First-principles data

- K2TaNbO6 (space group Cm), +1% uniaxial strain along [001]: r2SCAN cell volume per atom 12.9 Å³ per atom
- cubic strontium titanate (space group Pm-3m, cubic): LAK median optical excitation energy 6.435 eV
- Zn3PbCd6S2Te8 (space group P1, triclinic): r2SCAN formation enthalpy -0.55 eV/atom
- ordered Si0.5Ge0.5O2 (space group I-4, tetragonal), +3.6% shear, axes [100] and [001]: HSE06 (remark: doubtful: two programs disagree under PBEsol) directionally averaged hole effective mass (harmonic mean) 5.663 m₀
- Ag2Al3 (space group I4/mmm, tetragonal): r2SCAN electronic DOS in a window of about ±0.2 eV centered on the Fermi energy 0.226 states/eV per atom
- molybdenum dioxide (MoO2) (space group R3m, rhombohedral): r²SCAN+D3(BJ) cell length a 2.809 Å, lattice parameter c 14.80 Å, density ρ 6.302 g/cm³, average nearest-neighbor distance ⟨dNN⟩ 2.028 Å [experimental value: MoO2 (rutile-type): density 6.47 g/cm³]
- YPt2Si (space group P63/mmc, hexagonal): PET-OMat-S (machine-learned potential) bulk modulus 135 GPa
- Li2MnCl4 (space group I-4, tetragonal), parallel spin configuration: BEEF-vdW magnetic moment 0.71 μB per atom
- Al3B3N5As (space group Cm, monoclinic): r²SCAN+D3(BJ) density ρ 2.884 g/cm³, average nearest-neighbor distance ⟨dNN⟩ 1.606 Å, cell length a 15.03 Å, cell length b 2.869 Å, lattice parameter c 8.099 Å, conventional-cell β 121.5 °
- Ti4WCu3 (space group P4/mmm, tetragonal): MACE-MPA-0 (machine-learned potential) C44 66.66 GPa, Poisson's ratio (Hill) 0.336, polycrystalline longitudinal sound velocity 4.864 km s⁻¹, polycrystalline transverse sound velocity 2.416 km s⁻¹, ΘD (elastic) 327.4 K
- PbIn2Te4 (space group I422, tetragonal): PET-OMat-S (machine-learned potential) cell volume per atom 35.7 Å³ per atom
- LiAuBi2Se4 (space group P2/m, monoclinic), at the lattice parameters of LiAgBi2Se4: r2SCAN average nearest-neighbor distance ⟨dNN⟩ 2.875 Å, average Au-site bond length (6 nearest neighbors) 2.846 Å
- zincblende beryllium sulfide, +2% isotropic strain within the (001) plane: r2SCAN conduction-band effective mass 0.38 m₀
- Fe7Ni2 (space group P-3m1, trigonal), +3.6% (0001) biaxial strain, out-of-plane dimension fixed: HISS calculated electronic band gap 0.00 eV
- AgAu2InSb2 (space group P-4m2, tetragonal): HSE06 (remark: doubtful: it includes the strain energy of another functional's geometry) formation enthalpy -0.07 eV/atom
- Hg3Zn3Se4Te2 (space group P3m1), +1% biaxial strain in the (0001) plane: PET-MAD-S 1.6 (machine-learned potential) E(ε) − E(0) 1.417 meV/atom, average of the two in-plane principal stresses (tension taken as positive) 0.809 GPa
- La2SnBr2 (space group R-3m, rhombohedral), at the lattice parameters of La2SnI2: CAM-B3LYP calculated electronic band gap 3.64 eV
- Rb8SeSTe2 (space group P2/m, monoclinic): r²SCAN50 calculated electronic band gap 4.63 eV
- CrMnAs2 (space group Pmn21, orthorhombic), +0.5% isotropic strain within the (100) plane: PBEsol cell volume per atom 13.8 Å³ per atom
- AgTiSnS4 (space group Imma, orthorhombic), uniaxial strain ε = -1% along [001]: PBEsol electronic DOS in a window of about ±0.4 eV centered on the Fermi energy 0.325 states/eV per atom, E(ε) − E(0) 0.376 meV/atom, uniaxial normal stress (compression negative) -0.543 GPa
- Ta3Pd2 (space group I4/mmm, tetragonal), +1.5% isotropic strain within the (100) plane: EAM (force field) cell volume per atom 17.4 Å³ per atom
- LaPt2GeSb (space group P4/nmm, tetragonal): r2SCAN density ρ 11.40 g/cm³, average nearest-neighbor distance ⟨dNN⟩ 2.735 Å, cell length a 4.534 Å, lattice parameter c 10.25 Å, average distance from the Pt site to its first coordination shell 2.596 Å
- TiVPd4 (space group C2/m, monoclinic): r2SCAN lowest zone-centre optic mode frequency (negative when imaginary) 103.4 1/cm
- Hf2PtNi3Al2 (space group P3m1, trigonal): HSE06 electronic DOS in a window of about ±0.2 eV centered on the Fermi energy 0.431 states/eV per atom